Computed values

r²SCAN+rVV10 predicts that BaBi₂Sb (C2/m) has a volume of 35 Å^3/atom.
r²SCAN+rVV10 gives Rb₂Li₂P₂Se₆ (C2/m) a size of the Li NMR quadrupolar coupling CQ of 0.149 MHz, a max. NQR freq. (Li) of 0.081 MHz, a P-site Vzz of 0.28 ×10²¹ V/m² and a P-site field-gradient asymmetry parameter of 0.12.
HSE predicts that Fr₅HCl₄ (Immm) has a calculated bandgap energy of 3.6 eV.
r²SCAN predicts that Pd₃Zn₅ (Cmmm) has a CIELAB lightness L* of 81, a CIELAB a* (+ red, − green) of 4, a CIELAB yellow-blue coordinate b* of 14 and a C* (CIELAB color) of 14.
r²SCAN predicts that Tl₂Ru₂O₇ pyrochlore has a G-modulus of 81.7 GPa, an elastic modulus (E) of 212 GPa, a transverse contraction ratio of 0.30, a mass per unit volume of 9.00 g/cc, a bulk modulus under hydrostatic loading of 174 GPa and a universal anisotropy index A^U of 0.01.
r²SCAN gives Ba₃Zn₃Ga (C2/m) a DOS at EF of 0.66 per eV per atom.
r²SCAN gives Ba₃Sr₃AuIn₂ (P-62m) an on-site magnetic moment m_Ba of 0.06 Bohr magnetons, an on-site magnetic moment m_Sr of 0.06 Bohr magnetons and an on-site magnetic moment m_Au of 0.09 Bohr magnetons.
r²SCAN predicts that Ti₄TaN₄ (I4/m) has a stiffness coefficient c16 of 25.5 GPa.
r²SCAN predicts that Li₂CePrO₂Te₂ (P4mm) (remark: 4f levels left out) has a convex hull distance ΔE_hull of 8 meV per atom, a mass per unit volume of 5.69 g/cc and a net moment μ_net not counting the praseodymium 4f electrons of 0.00 μB per formula unit.
r²SCAN gives Ca3PtSi3 (C2/m) an incompressibility of 70 GPa.
HSE predicts that Li₄Tm₃ScSe₈ (R-3m) (remark: 4f levels left out) has a calculated bandgap energy of 2.3 eV.
r²SCAN+rVV10 gives Ca5PbSe6 (C2/m) a me* of 0.44 mₑ.